DFT results

defect chalcopyrite ZnGa2Te4 (space group I-4) / r²SCAN / magnetic moment 0.00 Bohr magnetons per atom
Ca2LaSbO6 (space group P21/c) / r²SCAN / magnetic moment 0.00 Bohr magnetons per atom
Ba<sub>2</sub>BiO (space group I4/mcm) / PBE / magnetic moment 0.00 Bohr magnetons per atom
Mn<sub>4</sub>Ni<sub>3</sub>Cu<sub>3</sub>Al<sub>2</sub> (space group P-6m2) / r²SCAN / magnetic moment 0.00 Bohr magnetons per atom
Li2Pd5F12 (space group C2/m) / r²SCAN / magnetic moment 0.00 Bohr magnetons per atom
CsKVF<sub>7</sub> (space group Pmmn) / r²SCAN / magnetic moment 0.00 Bohr magnetons per atom
La<sub>2</sub>Ni<sub>11</sub>Al<sub>6</sub> (space group R-3m) / r²SCAN / magnetic moment 0.00 Bohr magnetons per atom
BOBr (space group P41) / r²SCAN / magnetic moment 0.00 Bohr magnetons per atom
BaAuF (space group P4/nmm) / r²SCAN+rVV10 / magnetic moment 0.00 Bohr magnetons per atom
K<sub>2</sub>HgCdP<sub>2</sub> (space group Ibam) / r²SCAN+rVV10 / magnetic moment 0.00 Bohr magnetons per atom
Rb<sub>2</sub>AuAs (space group Cmcm) / PBE / magnetic moment 0.00 Bohr magnetons per atom
AgBi<sub>2</sub>O<sub>2</sub>Br<sub>3</sub> (space group I4/mmm) / r²SCAN+rVV10 / magnetic moment 0.00 Bohr magnetons per atom